Simulation summary

When Li2O [Fm-3m] is calculated with PBE0, the calculated largest energy gap near the Fermi level is 7.392 eV and the calculated E_gap (HOMO-LUMO) is 7.392 eV. In experiments on it, the band gap is 8.0 eV (single crystal).
When NiPt (11-20) [P-6m2] (8.0 Å film) is calculated with DFT-PBEsol, the ⟨d_NN⟩ is 2.477 Å, the vertical distance between the film's topmost and bottommost nuclei is 6.624 Å and the smallest interatomic separation is 2.406 Å.